First-principles data

OH-terminated m-HfO2(001) (7.6 bridging OH nm⁻²), Hf atom (bonded to 4 Cl, and to 3 O of the surface) of intact adsorbed HfCl4, adsorbed at a surface density of 0.95 × 10¹⁴ per cm² by r2SCAN ΔSCF on r2SCAN+rVV10 geometries (remark: its lab check passed, but had no case like this; partly dissociated, with a bond stretched by over 18%; its calibration, in a metal, may not carry over; less sure for a transition metal in a compound) -> EB(Hf 4f7/2) (adsorbate-free surface E_vac = 0, calibrated to one experimental line) 21.97 eV